DFT results

DFT (r2SCAN) predicts that a (1 1 0)-oriented FeTiTe surface (F-43m, No. 216) (spin polarisation off) has an ionization energy of 3.83 eV.